{"compound": "Al2Pt", "space_group": "Fm-3m", "system": "Al-on-Pt antisite", "method": "r²SCAN", "defect relaxation volume (192-site supercell) [Å³]": 5.3, "shortest defect–Al distance [Å]": 2.65, "Q_Bader(Al), defect atom [e]": -1.88}
{"compound": "W(110) (clean surface)", "system": "reaction C3H9Si* + H2O → C3H10Si + OH* at a full inhibitor layer of chlorotrimethylsilane (bound by SiMe3Cl → SiC3H9* + Cl*; 2.0 per nm²), 1.48 nm² periodic slab, gas held at 10 Pa", "method": "transition-state theory on rev-vdW-DF2//r2SCAN+rVV10", "remark": "r2SCAN+rVV10 missed its lab check on layers' densities and losses; the products lie above the transition state", "log10 of the reactive uptake coefficient at 250 °C": -1.6}